{"formula": "Hf2MnPt9", "sg": "P4/mmm", "case": "spins alternating (001) planes", "xc": "GGA-PBEsol", "cell length a [Å]": 3.960, "lattice constant c [Å]": 11.81, "crystallographic density Dx [g cm⁻³]": 19.44, "average distance from each atom to its closest neighbor [Å]": 2.777}
{"formula": "ordered Al0.625Ga0.375N", "sg": "C222, No. 21", "case": "uniaxially strained by -1.5% along [100]", "xc": "HSE06 hybrid DFT", "cell length a [Å]": 5.713, "length of lattice vector b [Å]": 8.280, "lattice constant c [Å]": 5.792, "crystallographic density Dx [g cm⁻³]": 5.529, "average distance from each atom to its closest neighbor [Å]": 2.022, "min. Ga–1NN distance [Å]": 2.030}
{"formula": "HfH2Se2", "sg": "C2/m, No. 12", "xc": "r2SCAN+D3(BJ)", "cell length a [Å]": 6.487, "length of lattice vector b [Å]": 3.747, "crystallographic density Dx [g cm⁻³]": 5.354, "average distance from each atom to its closest neighbor [Å]": 1.895, "conventional unit cell angle β [deg]": 90.86}
{"formula": "intermetallic Ba4Mg4AlGa3", "sg": "I4mm, No. 107", "case": "uniaxially strained by -1.5% along [110]", "xc": "r2SCAN meta-GGA", "cell length a [Å]": 6.791, "lattice constant c [Å]": 16.03, "crystallographic density Dx [g cm⁻³]": 3.965, "average distance from each atom to its closest neighbor [Å]": 3.095, "min. Mg–1NN distance [Å]": 2.852, "distance from magnesium to the furthest atom in its first coordination sphere [Å]": 2.917}